RbScZnBr3Cl3 (space group P1)
functional: r2SCAN
remark: doubtful
harmonic average of the effective mass of holes over crystal directions: 2.241 m_e

RbNaPtC2 (space group P3m1)
functional: LDA
remark: doubtful
harmonic average of the effective mass of holes over crystal directions: 0.476 m_e